Ti5Si3 on Si(001), with segregated Ir by r2SCAN with HSE06 band edges (remark: this method failed its lab check) => electron barrier height 0.58 eV, hole barrier height 0.54 eV
YPd$_3$ on O-terminated diamond (110) by r2SCAN with HSE06 band edges (remark: this method failed its lab check) => electron barrier height 3.02 eV, hole barrier height 2.28 eV
Pm-3m NiAl(110) on P3121 BaZnO2(01-12) by r2SCAN+rVV10 (remark: this method failed a lab check: work of separation) => interfacial work of separation 1.49 J/m2
junction between InGaAs (87.5% In) and InP on InP(001) by HSE06 + SOC => CBO (InP relative to In$_{0.875}$Ga$_{0.125}$As) 0.460 eV, VBO (In$_{0.875}$Ga$_{0.125}$As relative to InP) 0.555 eV, calculated band gap of In$_{0.875}$Ga$_{0.125}$As 0.369 eV, calculated band gap of InP 1.384 eV
orthorhombic Ta$_3$N$_5$ (001) on a rhombohedral Sb$_2$Te$_3$ (0001) substrate by r2SCAN+rVV10 => interfacial work of separation 0.59 J/m2, shortest nearest-neighbour distance across the interface 2.96 Å, interface dipole 0.42 eV
stack of two TaTe$_4$Cl monolayers by r2SCAN+rVV10 (remark: this method failed a lab check: work of separation) => work of adhesion 0.317 J/m2
Sr5Ge3 on Si(001) by r²SCAN => specific interfacial energy 0.09 J/m2
cubic BaO (100) on an orthorhombic RuAs$_2$ (101) substrate by r2SCAN+rVV10 => interfacial work of separation 0.89 J/m2, shortest nearest-neighbour distance across the interface 1.89 Å, interface dipole -3.13 eV
single-layer antimonene/Bi (0001) by r2SCAN+rVV10 => W$_{ad}$ (unrelaxed) 0.326 J/m2, interface distance d 3.089 Å, contact work function 4.057 eV, vacuum level with the sheet relative to that without it -0.072 eV
bcc W (100) on a wolframite InNbO$_4$ (010) substrate by r2SCAN+rVV10 (remark: this method failed a lab check: work of separation) => interfacial work of separation 2.94 J/m2
a-SiO$_2$/largely crystalline HfO$_2$ with a dipole layer of mixed oxide, 50% Be plus 50% Cs by r²SCAN (remark: a learned potential made the glass) => V$_{th}$ shift -1.373 V, thickness gain 2.528 Å, ΔE per cation vs. crystalline oxide -0.844 eV
(212)-oriented NiSi contact on (001)-oriented silicon, with tin substituted for silicon at the interface, 1.69×10¹⁴ per cm² by HSE06 (remark: an idealized interface; the same calculation in r2SCAN failed its lab check) => electron injection barrier at the contact 0.69 eV, Φ$_{Bp}$ 0.46 eV
orthorhombic SrHfO$_3$ (001) on a trigonal Si$_3$N$_4$ (10$\bar{1}$0) substrate by r2SCAN+rVV10 => interfacial work of separation 3.56 J/m2, shortest nearest-neighbour distance across the interface 1.66 Å, interface dipole -3.12 eV
NbRh$_3$ on AlGaN$_2$ (10$\bar{1}$0) by r2SCAN with HSE06 band edges (remark: this method failed its lab check) => electron barrier height 1.86 eV, hole barrier height 2.32 eV
hexagonal Sc$_2$O$_2$S (0001) on a rhombohedral CrGeTe$_3$ (0001) substrate by r2SCAN+rVV10 => interfacial work of separation 0.30 J/m2, shortest nearest-neighbour distance across the interface 3.38 Å, interface dipole 0.14 eV
crystalline Ta3HfC4 on amorphous ZrO2 with 2 O/nm² between them by r²SCAN (remark: a learned potential made the glass; this method failed its lab check) => Φ$_m$,eff 4.345 eV